## La2Y2Ge2O [I4/mmm], (100) surface, 4.5 Å film
HSE results
remark: doubtful: it includes the strain energy of another functional's geometry
surface energy γ: 0.94 J/m2

## SrCaAg2O4 [P-1]
SevenNet-l3i5 (machine-learned potential) results
incompressibility: 79 GPa

## Al3In2P4Sb [R3m, #160]
HSE results
a: 4.083 Å
lattice parameter c: 50.20 Å
density: 3.823 g/cm^3
average nearest-neighbor distance: 2.452 Å
shortest interatomic distance d_min: 2.358 Å

## In8P3Sb5 [Cm, #8], substitutional Si on the In site (Si_In) (site 5 of 8), 1 of 24 replaced
HSE results
theoretical ε(lowest unoccupied) − ε(highest occupied): 0.000 eV

## (1 0 1) Pb2Lu surface [I4/mmm, #139], t_film = 10.9 Å
WC results
remark: doubtful
density of states within about 0.2 eV of the Fermi energy: 0.840 states/eV per atom

## SnIrZr [P-62c, #190], substitutional Au on the Ir site (Au_Ir) (10-fold site), 1 of 12 replaced
r²SCAN results
a: 7.330 Å
lattice parameter c: 7.484 Å
mean dopant–neighbour distance over the 10 closest atoms: 2.963 Å
ΔV/V (per-atom volumes): 0.716 %

## Ga2SeS [R3m, #160]
r²SCAN+D3(BJ) results
a: 3.667 Å
lattice parameter c: 23.63 Å
density: 4.535 g/cm^3
average nearest-neighbor distance: 2.392 Å
avg. interlayer spacing: 7.876 Å

## CdZnTe2 [R3m], under -3% of biaxial strain in the (0001) plane ({111} on the underlying cubic axes)
r²SCAN results
theoretical widest DOS gap near the Fermi level EF: 1.253 eV
theoretical ε(lowest unoccupied) − ε(highest occupied): 1.253 eV

## Tl2PdF6 [P-3m1, #164]
GGA-PBEsol results
elastic-constant Debye temperature TD: 148.4 K

## EuPt4In [F-43m]
GGA-PBEsol results
a: 7.579 Å

## InAlSi2S6 [P312, #149]
r²SCAN results
remark: doubtful: it includes the strain energy of another functional's geometry
mixing energy relative to InSiS3 and AlSiS3 in the P-31m structure: 8.062 meV atom⁻¹

## LaGa4Al [Cmcm], (110) surface, 12.9 Å film
GGA-PBEsol results
surface energy γ: 0.79 J/m2